Calculated properties

Compound, Symmetry, System, Theory, Remark, Result
monoclinic ordered In0.25Al0.75As0.75Sb0.25, Cm, -, r2SCAN meta-GGA, -, harmonic mean of the directional hole effective masses 0.214 m_e; highest phonon frequency at q = 0 for the cell used in the calculation 356.3 1/cm
ordered Sn1.5Ge0.5NBr, -, two-dimensional (2D) nanosheet, SCAN, doubtful, E_vac − E_VBM 5.65 eV